Calculated properties

According to r2SCAN+U, FrNiVF6 (space group Imma) has an electron DOS mass m_de of 29 m_0, a CB effective density of states at 300 K of 3.9e+21 per cm³, a ΔE to next CB (same spin) of 1.20 eV, an effective mass (holes) of 42 m_0, a valence-band density-of-states effective mass of 26 m_0 and an effective density of states in the valence band at 300 K of 3.3e+21 per cm³.
According to DFT-r2SCAN, AmNa5O4 (space group Immm) has a formation energy per atom of -1.8 eV atom⁻¹.
At the r2SCAN+U level, Li4Cu3FeO8 (space group R-3m) shows a conduction-band effective mass of 1.50 m_0.
At the r2SCAN+rVV10 level, C5H7Cl3N2O (space group P21/c) shows a conduction-band effective mass of 4.40 m_0.
At the DFT-r2SCAN level, Co9TbSi4 (space group I4/mcm) shows a Tb 5d contribution to N(E_F) in states per eV per Tb atom of 0.36, a Co 3d contribution to N(E_F) in states per eV per Co atom of 0.33 and a Si 3p contribution to N(E_F) in states per eV per Si atom of 0.21.
At the r2SCAN+rVV10 level, C9H12N4O3 (space group P-1) shows a conduction-band effective mass of 14.00 m_0.
At the r2SCAN+U level, Fr2LiMnO4 (space group Cmc21) shows a per-atom electron population of the occupied Mn(3d) states of 4.8, a band center ε_3d − E_VBM of occupied Mn states of -4.24 eV, a per-atom electron population of the occupied O(2p) states of 5.0 and a band center ε_2p − E_VBM of occupied O states of -2.78 eV.
According to DFT-r2SCAN, In4ZnSr (space group Cmcm) has a shortest Zn–In bond length of 2.78 Å, a closest In–In contact distance of 2.99 Å and a shortest Sr–In bond length of 3.38 Å.
According to r2SCAN+U, PuHgCs2Br6 (space group Pmmn) has a net magnetization of 0.0 μB per atom.
According to DFT-r2SCAN, AuAg2Mg2 (space group C2/m) has a shear modulus of elasticity of 30.5 GPa, a modulus of elasticity in tension of 81.7 GPa, a Poisson ratio of 0.34, a density of 8.69 g/cm³, a hydrostatic bulk modulus of 85.4 GPa and a universal anisotropy of 3.2.
According to DFT-r2SCAN, Y3Al3Sn2 (space group Cmcm) has a R(450 nm) of 51 %, a R(550 nm) of 50 %, a R(633 nm) of 52 % and a R(650 nm) of 52 %.
According to r2SCAN+U, UNa3F7 (space group Cm) has a formation energy per atom of -3.5 eV atom⁻¹.
At the r2SCAN+rVV10 level, TaTe2 (space group C2/m) shows a stiffness matrix element C11 of 82.3 GPa, a stiffness matrix element C12 of 23.7 GPa, a stiffness matrix element C13 of 21.5 GPa, a stiffness matrix element C22 of 144 GPa, a stiffness matrix element C23 of 8.7 GPa and a stiffness matrix element C33 of 34.0 GPa.
At the r2SCAN+rVV10 shifted to the HSE06 gap level, AcSeI (space group P4/nmm) shows a long-wavelength limit of the optical refractive index n_∞ of 2.29, an electronic contribution to the dielectric constant of 5.25, a 589 nm refractive index of 2.40, a birefringence in the long-wavelength limit of 0.064, an optical anisotropy Δn (589 nm) of 0.083 and an Abbe number of 16.
At the r2SCAN+rVV10 level, C20H12Cl4N2 (space group P2_1/c) shows an average Bader volume of C of 10.0 Å3, an average Bader volume of H of 6.5 Å3, an average Bader volume of N of 15.9 Å3 and an average Bader volume of Cl of 30.4 Å3.
At the DFT-r2SCAN level, Ga3FeY3Ge2 (space group P-62m) shows a main component V_zz of the EFG tensor at Y of -2.36 ×10²¹ V/m², a η_Q(Y) of 0.02, a main component V_zz of the EFG tensor at Fe of -1.79 ×10²¹ V/m², a η_Q(Fe) of 0.00, a main component V_zz of the EFG tensor at Ga of -9.47 ×10²¹ V/m² and a η_Q(Ga) of 0.06.
According to r2SCAN+U shifted to the HSE06 gap, TaMnCa2O6 (space group P-1) has a direct absorption edge (α = 1 μm⁻¹) of 3.19 eV, a theoretical energy difference ΔE (absorption onset minus band gap) of 0.25 eV, a direct absorption edge (α = 10 μm⁻¹) of 4.45 eV, a coefficient of direct absorption for 589 nm light of 0.00 per μm and an ideal PCE at 0.5 μm absorber thickness (direct transitions only) of 2.6 %.
At the DFT-r2SCAN level, Ba3Ru2OsO9 (space group R-3m) shows a per-atom electron population of the occupied O(2p) states of 5.0 and an oxygen 2p band centre (filled states only, Fermi level at zero) of -4.69 eV.
At the DFT-r2SCAN level, Mo3Nb3B4 (space group Amm2) shows a plasma energy of 4.16 eV, a Fermi-surface rms average of v_F of 4.80 ×10⁵ m/s, a ρ_0 × λ of 14.2 ×10⁻¹⁶ Ω m², a lowest free-carrier plasma energy of 3.83 eV, a maximum plasma frequency of 4.48 eV and a ρ_0λ along the best axis of 12.4 ×10⁻¹⁶ Ω m².
At the DFT-r2SCAN level, InAu3Zr4 (space group P4/mmm) shows an absolute value of the spin moment μ_S at the Zr site (SOC included) of 0.38 μB.
According to r2SCAN+rVV10, Be4P6S18 (space group C2/m) has a formation energy relative to the convex hull of 7 meV per atom, a crystal binding energy relative to isolated atoms of 3.79 eV atom⁻¹ and a density of 2.30 g/cm³.
According to DFT-r2SCAN, Sn2Pd3Sr2 (space group C2/m) has a density of electronic states at ε_F of 0.30 per eV per atom.
According to r2SCAN+rVV10, ScTb2K3S6 (space group C2/m) has a hole effective mass along [100] of 0.60 m_0, a hole eff. mass (b direction) of 0.60 m_0 and an effective hole mass along the ab-plane normal of 3.9 m_0.
At the DFT-r2SCAN level, Y3Ag5Zn6 (space group Immm) shows a volume-normalised absorption cross-section of a small spherical particle in water over 400–700 nm of 25 μm²/μm³ and a volume-normalised absorption cross-section of a small spherical particle in water over 700–1350 nm of 3.6 μm²/μm³.